Y2PdSi3 (space group Fmmm) by DFT (r2SCAN) => electrons per atom (filled shells, Y 4d) 2.1, band centre from the Fermi level (filled shells, Y 4d) -2.61 eV, electrons per atom (filled shells, Pd 4d) 9.3, band centre from the Fermi level (filled shells, Pd 4d) -4.09 eV, electrons per atom (filled shells, Si 3p) 3.0, band centre from the Fermi level (filled shells, Si 3p) -3.58 eV
Ag2TiI6O18 (space group R-3) by DFT (r2SCAN) => electrons per atom (filled shells, Ag 4d) 9.9, band centre from the valence band top (filled shells, Ag 4d) -0.58 eV, electrons per atom (filled shells, Ti 3d) 1.9, band centre from the valence band top (filled shells, Ti 3d) -3.79 eV, electrons per atom (filled shells, I 5p) 2.2, band centre from the valence band top (filled shells, I 5p) -5.49 eV
TlRuTeO6 (space group P312) by DFT (r2SCAN) => electrons per atom (filled shells, Te 5s) 0.8, band centre from the valence band top (filled shells, Te 5s) -9.99 eV, electrons per atom (filled shells, Te 5p) 1.3, band centre from the valence band top (filled shells, Te 5p) -5.96 eV, electrons per atom (filled shells, O 2p) 4.9, band centre from the valence band top (filled shells, O 2p) -3.29 eV
La$_{8}$PtSe$_{4}$S$_{3}$ (space group R$\bar{3}$m) by r2SCAN+rVV10 => electrons per atom (filled shells, La 5d) 2.1, electrons per atom (filled shells, La 4f) 0.2, band centre from the Fermi level (filled shells, La 4f) -2.68 eV, electrons per atom (filled shells, Pt 5d) 8.8, band centre from the Fermi level (filled shells, Pt 5d) -3.72 eV, electrons per atom (filled shells, Se 4p) 4.5
Ca$_{3}$Pt$_{8}$Ga (space group R3m) by DFT (r2SCAN) => electrons per atom (filled shells, Pt 5d) 9.1, band centre from the Fermi level (filled shells, Pt 5d) -3.34 eV, electrons per atom (filled shells, Ga 4s) 1.6, band centre from the Fermi level (filled shells, Ga 4s) -5.57 eV, electrons per atom (filled shells, Ga 4p) 2.0, band centre from the Fermi level (filled shells, Ga 4p) -3.91 eV
LaPdGa2Ge (space group Imm2) by DFT (r2SCAN) => electrons per atom (filled shells, Ga 4s) 1.0, band centre from the Fermi level (filled shells, Ga 4s) -7.16 eV, electrons per atom (filled shells, Ga 4p) 2.1, band centre from the Fermi level (filled shells, Ga 4p) -3.61 eV, electrons per atom (filled shells, Ge 4s) 1.2, band centre from the Fermi level (filled shells, Ge 4s) -9.20 eV
Hf2MnNi3 (space group P63/mmc) by DFT (r2SCAN) => electrons per atom (filled shells, Hf 5d) 3.2, band centre from the Fermi level (filled shells, Hf 5d) -2.63 eV, electrons per atom (filled shells, Mn 3d) 5.7, band centre from the Fermi level (filled shells, Mn 3d) -2.69 eV, electrons per atom (filled shells, Ni 3d) 8.8, band centre from the Fermi level (filled shells, Ni 3d) -2.42 eV
MgV2Pd9 (space group P4/mmm) by DFT (r2SCAN) => electrons per atom (filled shells, V 3d) 3.7, band centre from the Fermi level (filled shells, V 3d) -2.04 eV, electrons per atom (filled shells, Pd 4d) 9.3, band centre from the Fermi level (filled shells, Pd 4d) -2.94 eV